Computed values

At the r²SCAN level, the (001) facet of O4SiZn2 (P4122) (remark: may be polar) shows a surface energy σ of 1.64 J m⁻².
At the r²SCAN level, the (101) facet of MgZnS2 (magnesium zinc sulfide) (I-42d) shows a surface energy σ of 0.80 J m⁻².
At the r2SCAN+U level, the (311) facet of KCuNiF6 (potassium copper nickel fluoride) (F-43m) (remark: may be polar) shows a surface energy σ of 0.79 J m⁻².
At the r2SCAN+rVV10 level, the (111) facet of LiCuTe (lithium copper telluride) (F-43m) (remark: may be polar) shows a surface energy σ of 0.79 J m⁻².
At the r²SCAN level, the (10-12) facet of intermetallic HfNbMn3Al (P63mc) shows a surface energy σ of 2.35 J m⁻².
At the r²SCAN level, the (10-11) facet of Fe3AlC (iron aluminum carbide) (R-3m) shows a surface energy σ of 1.98 J m⁻².
According to r²SCAN, the (111) facet of Ba2F3H (Pn-3m) has a surface energy σ of 0.32 J m⁻².
At the r²SCAN level, the (001) surface of Mg2AsN3 (Cmc21) (remark: may be polar) shows a surface energy σ of 1.79 J m⁻².
According to r²SCAN, the (010) facet of TiV2N3 (titanium vanadium nitride) (Immm) has a surface energy σ of 2.15 J m⁻².
According to r²SCAN, the (011) facet of YAlB4 (yttrium aluminum boride) (Pbam) has a surface energy σ of 2.17 J m⁻².
At the r2SCAN+rVV10 level, the (010) facet of Cu2GeMgSe4 (Pmn21) shows a surface energy σ of 0.34 J m⁻².
According to r²SCAN, the (100) facet of FeNiSi (iron nickel silicide) (Pnma) has a surface energy σ of 2.25 J m⁻².
According to r²SCAN, the (10-1) facet of B2Ba2F14Si (P1) has a surface energy σ of 0.32 J m⁻².
At the r²SCAN level, the (201) surface of CuBeO2 (P42/mmc) (remark: may be polar) shows a surface energy σ of 1.36 J m⁻².
At the r²SCAN level, the (001) facet of Ti2Si (titanium silicide) (I4/mcm) shows a surface energy σ of 2.41 J m⁻².
According to r²SCAN, the (211) facet of inverse spinel Mg2O4Ti (Imma) has a surface energy σ of 1.35 J m⁻².
At the r2SCAN+rVV10 level, the (001) facet of Tl8In6Se11 (thallium indium selenide) (Cm) (remark: may be polar) shows a surface energy σ of 0.42 J m⁻².
According to r2SCAN+rVV10, the (310) surface of CuIn5S8 (F-43m) has a surface energy σ of 0.62 J m⁻².
At the r²SCAN level, the (001) facet of intermetallic Ca4Y2Mn3Al9 (P-3m1) shows a surface energy σ of 1.00 J m⁻².
According to r²SCAN, the (21-30) facet of BSi2Ta3Zr3 (P-62m) has a surface energy σ of 2.51 J m⁻².
At the r²SCAN level, the (100) surface of V5Si3 (I4/mcm) shows a surface energy σ of 2.75 J m⁻².
At the r2SCAN+rVV10 level, the (112) facet of Li3CaCuTe3 (lithium calcium copper telluride) (I-4m2) shows a surface energy σ of 0.49 J m⁻².
According to r²SCAN, the (12-32) surface of Sr4RuO6 (R-3c) has a surface energy σ of 1.11 J m⁻².
At the r²SCAN level, the (001) facet of intermetallic YCoRu (Imma) shows a surface energy σ of 1.92 J m⁻².
At the r²SCAN level, the (11-2) facet of Pb2ScOsO6 (lead scandium osmium oxide) (C2/m) shows a surface energy σ of 1.06 J m⁻².
At the r²SCAN level, the (101) surface of Na2Se2O7 (Pnma) shows a surface energy σ of 0.21 J m⁻².
According to r²SCAN, the (331) surface of Rh2P (Fm-3m) has a surface energy σ of 1.89 J m⁻².
According to r²SCAN, the (120) facet of ErFe4Si2 (erbium iron silicide) (Pnnm) has a surface energy σ of 1.97 J m⁻².
At the r²SCAN level, the (01-12) facet of ZrNb3Mn6Si2 (zirconium niobium manganese silicide) (P3m1) shows a surface energy σ of 2.35 J m⁻².
At the r2SCAN+U level, the (201) facet of LuCuO3 (lutetium copper oxide) (Pnma) shows a surface energy σ of 1.34 J m⁻².
According to r²SCAN, the (010) facet of KFeO2 (potassium iron oxide) (Pbca) has a surface energy σ of 0.99 J m⁻².
According to r2SCAN+rVV10, the (001) facet of C3N (C2/m) has a surface energy σ of 0.23 J m⁻².